binary-encounter-Bethe (BEB) theory on Hartree-Fock orbitals with an ωB97M-V threshold run on gaseous Se(OH)(OEt), name: ethoxo(hydroxo)selenium (remark: not checked against measurements) finished: total electron-impact ionization cross section at 70 eV = 12.0 Å², total electron-impact ionization cross section at 100 eV = 11.9 Å², total electron-impact ionization cross section at 200 eV = 9.64 Å², total electron-impact ionization cross section at 500 eV = 5.76 Å², total electron-impact ionization cross section at 1000 eV = 3.51 Å²
binary-encounter-Bethe (BEB) theory on Hartree-Fock orbitals with an ωB97M-V threshold run on gaseous Cu(OAc), name: (acetato)copper (remark: not checked against measurements; its ionization threshold is unsure; Hartree-Fock's electronic state may differ from DFT's) finished: total electron-impact ionization cross section at 70 eV = 9.84 Å², total electron-impact ionization cross section at 100 eV = 10.3 Å², total electron-impact ionization cross section at 200 eV = 9.23 Å², total electron-impact ionization cross section at 500 eV = 6.15 Å², total electron-impact ionization cross section at 1000 eV = 3.96 Å²
binary-encounter-Bethe (BEB) theory on Hartree-Fock orbitals with an ωB97M-V threshold run on gaseous MoCl(CO)2, name: dicarbonylchloromolybdenum (remark: not checked against measurements; Hartree-Fock's electronic state may differ from DFT's; a ground state's spin is unsure) finished: total electron-impact ionization cross section at 70 eV = 12.6 Å², total electron-impact ionization cross section at 100 eV = 12.6 Å², total electron-impact ionization cross section at 200 eV = 10.3 Å², total electron-impact ionization cross section at 500 eV = 6.26 Å², total electron-impact ionization cross section at 1000 eV = 3.85 Å²
binary-encounter-Bethe (BEB) theory on Hartree-Fock orbitals with an ωB97M-V threshold run on gaseous In(OEt)3, name: triethoxoindium (remark: not checked against measurements) finished: total electron-impact ionization cross section at 70 eV = 24.2 Å², total electron-impact ionization cross section at 100 eV = 24.2 Å², total electron-impact ionization cross section at 200 eV = 20.1 Å², total electron-impact ionization cross section at 500 eV = 12.2 Å², total electron-impact ionization cross section at 1000 eV = 7.53 Å²
binary-encounter-Bethe (BEB) theory on Hartree-Fock orbitals with an ωB97M-V threshold run on gaseous AsH2Et, name: ethylarsine (remark: not checked against measurements) finished: total electron-impact ionization cross section at 70 eV = 10.3 Å², total electron-impact ionization cross section at 100 eV = 9.73 Å², total electron-impact ionization cross section at 200 eV = 7.42 Å², total electron-impact ionization cross section at 500 eV = 4.21 Å², total electron-impact ionization cross section at 1000 eV = 2.52 Å²
binary-encounter-Bethe (BEB) theory on Hartree-Fock orbitals with an ωB97M-V threshold run on gaseous SiPhF3, name: trifluoro(phenyl)silane (remark: not checked against measurements) finished: total electron-impact ionization cross section at 70 eV = 15.8 Å², total electron-impact ionization cross section at 100 eV = 16.0 Å², total electron-impact ionization cross section at 200 eV = 13.5 Å², total electron-impact ionization cross section at 500 eV = 8.30 Å², total electron-impact ionization cross section at 1000 eV = 5.14 Å²
binary-encounter-Bethe (BEB) theory on Hartree-Fock orbitals with an ωB97M-V threshold run on gaseous GeMe3(CH2tBu), name: trimethyl(neopentyl)germane (remark: not checked against measurements) finished: total electron-impact ionization cross section at 70 eV = 25.3 Å², total electron-impact ionization cross section at 100 eV = 24.5 Å², total electron-impact ionization cross section at 200 eV = 19.2 Å², total electron-impact ionization cross section at 500 eV = 11.1 Å², total electron-impact ionization cross section at 1000 eV = 6.70 Å²
binary-encounter-Bethe (BEB) theory on Hartree-Fock orbitals with an ωB97M-V threshold run on gaseous MoCl2(NCMe), name: (acetonitrile)dichloromolybdenum (remark: not checked against measurements; Hartree-Fock's electronic state may differ from DFT's) finished: total electron-impact ionization cross section at 70 eV = 16.0 Å², total electron-impact ionization cross section at 100 eV = 15.7 Å², total electron-impact ionization cross section at 200 eV = 12.5 Å², total electron-impact ionization cross section at 500 eV = 7.40 Å², total electron-impact ionization cross section at 1000 eV = 4.50 Å²
binary-encounter-Bethe (BEB) theory on Hartree-Fock orbitals with an ωB97M-V threshold run on gaseous InCp, name: (cyclopentadienyl)indium (remark: not checked against measurements) finished: total electron-impact ionization cross section at 70 eV = 15.4 Å², total electron-impact ionization cross section at 100 eV = 14.9 Å², total electron-impact ionization cross section at 200 eV = 11.8 Å², total electron-impact ionization cross section at 500 eV = 7.01 Å², total electron-impact ionization cross section at 1000 eV = 4.29 Å²
binary-encounter-Bethe (BEB) theory on Hartree-Fock orbitals with an ωB97M-V threshold run on gaseous GaMe2(CH2Ph), name: (benzyl)dimethylgallium (remark: not checked against measurements) finished: total electron-impact ionization cross section at 70 eV = 24.0 Å², total electron-impact ionization cross section at 100 eV = 23.3 Å², total electron-impact ionization cross section at 200 eV = 18.6 Å², total electron-impact ionization cross section at 500 eV = 11.0 Å², total electron-impact ionization cross section at 1000 eV = 6.77 Å²
binary-encounter-Bethe (BEB) theory on Hartree-Fock orbitals with an ωB97M-V threshold run on gaseous Te(iPr), name: isopropyltellurium (remark: not checked against measurements; a structure keeps a stray imaginary mode) finished: total electron-impact ionization cross section at 70 eV = 13.3 Å², total electron-impact ionization cross section at 100 eV = 12.5 Å², total electron-impact ionization cross section at 200 eV = 9.48 Å², total electron-impact ionization cross section at 500 eV = 5.37 Å², total electron-impact ionization cross section at 1000 eV = 3.21 Å²
binary-encounter-Bethe (BEB) theory on Hartree-Fock orbitals with an ωB97M-V threshold run on gaseous Ru(allyl)I(CO)3, name: (allyl)tricarbonyliodoruthenium (remark: not checked against measurements; Hartree-Fock's electronic state may differ from DFT's) finished: total electron-impact ionization cross section at 70 eV = 24.4 Å², total electron-impact ionization cross section at 100 eV = 23.9 Å², total electron-impact ionization cross section at 200 eV = 19.3 Å², total electron-impact ionization cross section at 500 eV = 11.5 Å², total electron-impact ionization cross section at 1000 eV = 7.05 Å²
binary-encounter-Bethe (BEB) theory on Hartree-Fock orbitals with an ωB97M-V threshold run on gaseous TiCl4(PMe3), name: tetrachloro(trimethylphosphine)titanium (remark: not checked against measurements; Hartree-Fock's electronic state may differ from DFT's) finished: total electron-impact ionization cross section at 70 eV = 26.5 Å², total electron-impact ionization cross section at 100 eV = 25.7 Å², total electron-impact ionization cross section at 200 eV = 20.1 Å², total electron-impact ionization cross section at 500 eV = 11.7 Å², total electron-impact ionization cross section at 1000 eV = 7.04 Å²
binary-encounter-Bethe (BEB) theory on Hartree-Fock orbitals with an ωB97M-V threshold run on gaseous Ni(O2CH), name: (formato)nickel (remark: not checked against measurements; Hartree-Fock's electronic state may differ from DFT's) finished: total electron-impact ionization cross section at 70 eV = 7.42 Å², total electron-impact ionization cross section at 100 eV = 7.85 Å², total electron-impact ionization cross section at 200 eV = 7.25 Å², total electron-impact ionization cross section at 500 eV = 4.94 Å², total electron-impact ionization cross section at 1000 eV = 3.21 Å²
binary-encounter-Bethe (BEB) theory on Hartree-Fock orbitals with an ωB97M-V threshold run on gaseous SiF(NH2)3, name: triaminofluorosilane (remark: not checked against measurements) finished: total electron-impact ionization cross section at 70 eV = 10.6 Å², total electron-impact ionization cross section at 100 eV = 10.7 Å², total electron-impact ionization cross section at 200 eV = 8.91 Å², total electron-impact ionization cross section at 500 eV = 5.43 Å², total electron-impact ionization cross section at 1000 eV = 3.34 Å²
binary-encounter-Bethe (BEB) theory on Hartree-Fock orbitals with an ωB97M-V threshold run on gaseous SnCl3(NC4H8), name: trichloro(pyrrolidino)tin (remark: not checked against measurements) finished: total electron-impact ionization cross section at 70 eV = 23.4 Å², total electron-impact ionization cross section at 100 eV = 22.7 Å², total electron-impact ionization cross section at 200 eV = 17.9 Å², total electron-impact ionization cross section at 500 eV = 10.4 Å², total electron-impact ionization cross section at 1000 eV = 6.25 Å²
binary-encounter-Bethe (BEB) theory on Hartree-Fock orbitals with an ωB97M-V threshold run on gaseous PHMe, name: hydrido(methyl)phosphorus (remark: not checked against measurements) finished: total electron-impact ionization cross section at 70 eV = 7.16 Å², total electron-impact ionization cross section at 100 eV = 6.72 Å², total electron-impact ionization cross section at 200 eV = 5.06 Å², total electron-impact ionization cross section at 500 eV = 2.85 Å², total electron-impact ionization cross section at 1000 eV = 1.70 Å²
binary-encounter-Bethe (BEB) theory on Hartree-Fock orbitals with an ωB97M-V threshold run on gaseous AlMe3(AsH3), name: (arsine)trimethylaluminium (remark: not checked against measurements) finished: total electron-impact ionization cross section at 70 eV = 17.7 Å², total electron-impact ionization cross section at 100 eV = 16.7 Å², total electron-impact ionization cross section at 200 eV = 12.7 Å², total electron-impact ionization cross section at 500 eV = 7.16 Å², total electron-impact ionization cross section at 1000 eV = 4.27 Å²
binary-encounter-Bethe (BEB) theory on Hartree-Fock orbitals with an ωB97M-V threshold run on gaseous n-Si4H10, name: tetrasilane (remark: not checked against measurements) finished: total electron-impact ionization cross section at 70 eV = 16.7 Å², total electron-impact ionization cross section at 100 eV = 15.4 Å², total electron-impact ionization cross section at 200 eV = 11.3 Å², total electron-impact ionization cross section at 500 eV = 6.20 Å², total electron-impact ionization cross section at 1000 eV = 3.65 Å²
binary-encounter-Bethe (BEB) theory on Hartree-Fock orbitals with an ωB97M-V threshold run on gaseous SiF4(PMe3), name: tetrafluoro(trimethylphosphine)silicon (remark: not checked against measurements) finished: total electron-impact ionization cross section at 70 eV = 16.0 Å², total electron-impact ionization cross section at 100 eV = 16.4 Å², total electron-impact ionization cross section at 200 eV = 14.0 Å², total electron-impact ionization cross section at 500 eV = 8.73 Å², total electron-impact ionization cross section at 1000 eV = 5.42 Å²
binary-encounter-Bethe (BEB) theory on Hartree-Fock orbitals with an ωB97M-V threshold run on gaseous CuCl(C2H4), name: chloro(ethylene)copper (remark: not checked against measurements; Hartree-Fock's electronic state may differ from DFT's) finished: total electron-impact ionization cross section at 70 eV = 10.8 Å², total electron-impact ionization cross section at 100 eV = 10.8 Å², total electron-impact ionization cross section at 200 eV = 9.18 Å², total electron-impact ionization cross section at 500 eV = 5.86 Å², total electron-impact ionization cross section at 1000 eV = 3.71 Å²
binary-encounter-Bethe (BEB) theory on Hartree-Fock orbitals with an ωB97M-V threshold run on gaseous MeC≡CMe, name: 2-butyne (remark: not checked against measurements) finished: total electron-impact ionization cross section at 70 eV = 9.77 Å², total electron-impact ionization cross section at 100 eV = 9.46 Å², total electron-impact ionization cross section at 200 eV = 7.44 Å², total electron-impact ionization cross section at 500 eV = 4.33 Å², total electron-impact ionization cross section at 1000 eV = 2.61 Å²
binary-encounter-Bethe (BEB) theory on Hartree-Fock orbitals with an ωB97M-V threshold run on gaseous nBuSH, name: 1-butanethiol (remark: not checked against measurements) finished: total electron-impact ionization cross section at 70 eV = 14.6 Å², total electron-impact ionization cross section at 100 eV = 14.1 Å², total electron-impact ionization cross section at 200 eV = 11.0 Å², total electron-impact ionization cross section at 500 eV = 6.34 Å², total electron-impact ionization cross section at 1000 eV = 3.81 Å²
binary-encounter-Bethe (BEB) theory on Hartree-Fock orbitals with an ωB97M-V threshold run on gaseous GaCl2(NMe2), name: dichloro(dimethylamido)gallium (remark: not checked against measurements) finished: total electron-impact ionization cross section at 70 eV = 15.9 Å², total electron-impact ionization cross section at 100 eV = 15.6 Å², total electron-impact ionization cross section at 200 eV = 12.5 Å², total electron-impact ionization cross section at 500 eV = 7.53 Å², total electron-impact ionization cross section at 1000 eV = 4.65 Å²